Calculated properties

* the aqueous cleavage of the Ge-N bond of GeF3-NHGe(OH)3 (a cluster model of the oxidised surface of a nitride of Ge) by HCl, 3 further explicit waters, etchant at 1 mol/L, its parts already together, associative path: LC-ωPBE-D3(BJ)/SMD//B3LYP-D4 (remark: this method missed its lab check; no saddle was found, so a constrained structure stands in for it) relative free energy ΔG of the Ge–N bond-breaking transition state TS5 at 25 °C (separated reactants taken as zero) -14.2 kJ/mol
* the aqueous cleavage of the Si-O bond of SiF3-OAl(OH)3⁻ (a cluster model of a silicate of Al) by water, 3 further explicit waters, in pure water, associative path: LC-ωPBE-D3(BJ)/SMD//B3LYP-D4 (remark: this method missed its lab check; in ωB97M-V/SMD it lies below a neighboring minimum, so is no barrier from that side; includes the metal's uptake of water; the metal may hold too few waters; forms with a further bridge, which can be much lower, were left out) Gibbs free energy of TS5 (H transfer) relative to the separated reactants at 25 °C 25.3 kJ/mol
* neutral Si–N hydrolysis of SiF3-NHSiH3 (Si3N4 cluster model) in water, neat H₂O, associative path, 2 added explicit H₂O: r2SCAN-D4/SMD//B3LYP-D4 (remark: this method missed its lab check; no saddle was found, so a constrained structure stands in for it) relative free energy ΔG of the Si–N bond-breaking transition state TS5 at 25 °C (separated reactants taken as zero) -15.3 kJ/mol
* Si–N bond scission in aqueous SiF3-N(CH3)SiH3, a molecular model of SiCN, by H2O with the aid of H3PO4, explicit solvation by 3 further H2O, 1 mol dm⁻³ etchant, by an associative mechanism: r2SCAN-D4/SMD//B3LYP-D4 (remark: this method missed its lab check; no saddle was found, so a constrained structure stands in for it) relative free energy ΔG of the Si–N bond-breaking transition state TS5 at 25 °C (separated reactants taken as zero) -4.5 kJ/mol
* silicon nitride wet-etch step in which water, aided by H2SO4, cleaves the Si-N bond of the model cluster SiF3-NHSiH3 in aqueous solution, associative reaction path, 1 M etchant as a preformed complex, 3 added explicit waters: ωB97M-V/C-PCM//B3LYP-D4 (remark: this method missed its lab check; no saddle was found, so a constrained structure stands in for it) relative free energy ΔG of the Si–N bond-breaking transition state TS5 at 25 °C (separated reactants taken as zero) 13.1 kJ/mol